Calculated properties

Crystal	Case	Theory	Remark	ε(0/-1) − E_VBM of bixbyite In2O3 [eV]
near-interfacial H_i defect in a heterostructure of a-Al2O3 on bixbyite In2O3(001)	0.6 Å from interface 2 in a-Al2O3, bonded to 1 O for q = +1 and to 2 Al for q = -1	r²SCAN	one site in one model; a metastable level in HSE06; its depth differs with its charge; the same calculation in HSE06 missed its lab check	1.57